First-principles data

According to r²SCAN+rVV10, Hg3BeSe4 (space group I-42m) has a shear modulus μ of 19 GPa and a Young modulus of 51 GPa.

According to r²SCAN+rVV10, CsPrHgSe3 (space group Cmcm) has a shear modulus μ of 16 GPa and a Young modulus of 40 GPa.

According to DFT (r2SCAN), Hf5Ga4 (space group Pnma) has a shear modulus μ of 68 GPa and a Young modulus of 173 GPa.

At the r²SCAN+rVV10 level, AgS2 (space group P21/c) shows a shear modulus μ of 11 GPa and a Young modulus of 29 GPa.

At the DFT (r2SCAN) level, Pb16Ti15MoO48 (space group Fmm2) shows a shear modulus μ of 43 GPa and a Young modulus of 109 GPa.

According to DFT (r2SCAN), Bi8In3Nb4WO28 (space group P1) has a shear modulus μ of 44 GPa and a Young modulus of 112 GPa.

According to r²SCAN+rVV10, Sb3Se4 (space group C2/m) has a shear modulus μ of 13 GPa and a Young modulus of 33 GPa.

According to DFT (r2SCAN), Be15Ge16AsP32 (space group P-4) has a shear modulus μ of 47 GPa and a Young modulus of 120 GPa.

According to r²SCAN+rVV10, SrCa3Ni (space group P-1) has a shear modulus μ of 9 GPa and a Young modulus of 23 GPa.

According to DFT (r2SCAN), chalcopyrite Ga0.5Al0.5As has a shear modulus μ of 46 GPa and a Young modulus of 115 GPa.

At the DFT (r2SCAN) level, Ba4Mo3O10 (space group I4/mmm) shows a shear modulus μ of 72 GPa and a Young modulus of 187 GPa.

According to DFT (r2SCAN), Zr26FeP27 (space group Fm-3m) has a shear modulus μ of 81 GPa and a Young modulus of 203 GPa.